Compound, Space group, System, Functional, Remark, Surface energy [J/m²]
Mn3Fe9Co, P1, (013) surface, r2SCAN meta-GGA, -, 2.35
orthorhombic CdZn2Te3, Imm2, (310) surface plane, r2SCAN meta-GGA, -, 0.40
rhombohedral In6Sn7, R-3m, (01-15) surface plane, RPBE, -, 0.21
TiSi2O6, C2/c, (100) surface, r2SCAN meta-GGA, -, 0.76
EuZn2Sb2, P-3m1, (10-11) surface, r²SCAN+rVV10, -, 0.50
orthorhombic TbSnGe, Cmcm, (131) surface plane, r²SCAN+rVV10, -, 1.19
Ti4WIr3, I4/mmm, (213) surface, r2SCAN meta-GGA, -, 2.71
cubic chromium monogermanide, P213, (210) surface plane, r2SCAN meta-GGA, -, 1.14
triclinic K2SnSe3, P-1, (210) surface plane, r2SCAN meta-GGA, -, 0.16
Sc3SnN2, P63/mmc, (20-21) surface, r²SCAN+rVV10, -, 1.66
tetragonal Cs3IrF7, P4/mbm, (210) surface plane, r2SCAN meta-GGA, may be polar, 0.22
rhombohedral LiTaTeO6, R3, (10-10) surface plane, r2SCAN meta-GGA, -, 1.46
trigonal SrZn4Te5, P3m1, (10-11) surface plane, r²SCAN+rVV10, perhaps lowered by a distortion, 0.31
AgCuCdSiS4, I-4, (110) surface, r2SCAN meta-GGA, -, 0.57
orthorhombic Ti2Ge3, Cmce, (010) surface plane, r2SCAN meta-GGA, -, 1.40
BaSrO2, R-3m, (10-14) surface, r2SCAN meta-GGA, -, 0.47
rhombohedral Sc2Ni3Ir, R-3m, "(0001) surface plane, spin-restricted", r2SCAN meta-GGA, -, 2.07
tetragonal Sr2PbN2, P42/mbc, (110) surface plane, r2SCAN meta-GGA, -, 0.55
A15 Mo3Al, -, (211) surface plane, r2SCAN meta-GGA, -, 3.08
hexagonal La5Pb3C, P63/mcm, (10-12) surface plane, r2SCAN meta-GGA, -, 0.76
Cs2AgNbS4, Fddd, (013) surface, r2SCAN meta-GGA, -, 0.18
double perovskite tricalcium tellurate, -, (010) surface plane, r2SCAN meta-GGA, -, 1.36
tetragonal Sr4Sn3O10, I4/mmm, (001) surface plane, r2SCAN meta-GGA, -, 0.86
cubic Co7PtSi16, Fm-3m, "(110) surface plane, spin-restricted", r2SCAN meta-GGA, -, 1.82
cubic Nb4Ni2C, Fd-3m, "(100) surface plane, spin-restricted", r2SCAN meta-GGA, -, 2.96
Zr2Mn3Ir, R-3m, (01-15) surface, r2SCAN meta-GGA, -, 2.11
benitoite-type BaTiGe3O9, -, (10-12) surface plane, r2SCAN meta-GGA, -, 1.09
Ga2TeSe2, I41md, (103) surface, r2SCAN meta-GGA, -, 0.51
Ag8Cd3HfGe4Te12Se4, Cm, (20-1) surface, r²SCAN+rVV10, perhaps lowered by a distortion, 0.35
monoclinic Sc3Zr2N5, C2/m, (010) surface plane, r2SCAN meta-GGA, -, 1.51
monoclinic Co4Rh, P21/m, (010) surface plane, r2SCAN meta-GGA, -, 2.09
orthorhombic Tc3Fe13, Amm2, (102) surface plane, r2SCAN meta-GGA, -, 2.76